Simulation summary

Calculations on monoclinic zirconium tantalum niobium nitride ZrTaNbN (P2_1/m, monoclinic) (2 + 2 superlattice) with r2SCAN yield a mean distance from Ta to its nearest neighbour of 2.462 Å and a mean distance from Nb to its nearest neighbour of 2.451 Å.